| crystal | symmetry | system | method | remark | surface energy γ [J/m2] | measured |
|---|---|---|---|---|---|---|
| CsCl-type ClK (110) | - | thickness t = 10.6 Å | LDA | doubtful: it includes the strain energy of another functional's geometry | 0.29 | ClK (Fm-3m): surface energy = 0.11 J/m² (298 K) |
| Cs4RhCuC4 | P-3m1 | (11-20) surface, 8.4 Å film | LDA | doubtful: it includes the strain energy of another functional's geometry | 0.44 | - |
| Pb2S2SeSn (11-20) | P3m1 | thickness t = 8.5 Å | SevenNet-0 (machine-learned potential) | - | 0.16 | - |
| Os-Rh-Al compound OsRhAl2 | Fm-3m | (110)-oriented surface, thickness t = 8.4 Å | r2SCAN+SOC | doubtful: it includes the strain energy of another functional's geometry | 2.51 | - |
| InGa2ScN4 (indium gallium scandium nitride) | P3m1 | (11-20)-oriented surface, thickness t = 5.0 Å | PBEsol | - | 1.54 | - |
| NbPdSi (niobium palladium silicide) | Pnma | (001)-oriented surface, thickness t = 3.7 Å | PBE | - | 2.05 | - |
| HfTaNbC3 (hafnium tantalum niobium carbide) | Imm2 | (010)-oriented surface, thickness t = 4.5 Å | PET-OMat-S (machine-learned potential) | - | 1.57 | - |
| Al2O3 (aluminum oxide) | R3m | (11-20)-oriented surface, thickness t = 7.5 Å | LDA | doubtful: it includes the strain energy of another functional's geometry | 1.96 | Al2O3 (phase not stated): mean surface energy = 0.905 J/m² (polycrystal) |
| Ca4OPSb (100) | I4mm | thickness t = 9.1 Å | PBEsol | - | 0.82 | - |
| ordered W0.75Mo0.25 (010) | Cmmm | thickness t = 4.5 Å | MACE-MPA-0 (machine-learned potential) | - | 2.98 | - |
| CSi3 (11-20) | R3m | thickness t = 8.2 Å | MEAM (force field) | - | 1.99 | - |
| TaNbC2 | P4/mmm | (110) surface, 8.9 Å film | r2SCAN | doubtful: it includes the strain energy of another functional's geometry | 1.54 | - |
| ordered Ga0.6Al0.4As (100) | Imm2 | thickness t = 6.1 Å | PBE | - | 0.67 | - |
| CaCuP | P63/mmc | (11-20) surface, 8.0 Å film | r2SCAN | doubtful: it includes the strain energy of another functional's geometry | 1.22 | - |
| MoPt2-type Pt2V (010) | - | thickness t = 9.6 Å | PBE | - | 2.69 | - |
| L12 Ga3Lu (111) | - | thickness t = 9.6 Å | PBEsol | - | 1.12 | - |
| Ru-Ag compound RuAg2 | Fm-3m | (111)-oriented surface, thickness t = 10.8 Å | PBEsol | doubtful: it includes the strain energy of another functional's geometry | 0.97 | - |
| Cu2GaAlO4 | P-3m1 | (10-10) surface, 12.6 Å film | LDA | - | 1.07 | - |
| HfO2 (hafnium oxide) | Pbca | (001)-oriented surface, thickness t = 10.1 Å | optB88-vdW | doubtful: it includes the strain energy of another functional's geometry | 2.08 | - |
| alpha-Ti (11-20) | - | thickness t = 7.2 Å | PBEsol | - | 2.07 | Ti (P63/mmc): mean surface energy = 1.7 J/m² |
| Au-Cu-Sn compound AuCuSn2 | Pnnm | (001)-oriented surface, thickness t = 8.7 Å | MACE-MPA-0 (machine-learned potential) | - | 0.62 | - |
| NbN (niobium nitride) | I41md | (110)-oriented surface, thickness t = 4.1 Å | PBE | doubtful: it includes the strain energy of another functional's geometry | 2.65 | - |
| beta-Si3N4 | P63/m | (0001) surface, 4.3 Å film | r2SCAN | doubtful: it includes the strain energy of another functional's geometry | 3.20 | Si3N4 (phase not stated): mean surface energy = 1.8 J/m² (clean powder surface) |
| HfVSi4 (hafnium vanadium silicide) | Amm2 | (010)-oriented surface, thickness t = 5.3 Å | MACE-MPA-0 (machine-learned potential) | - | 1.80 | - |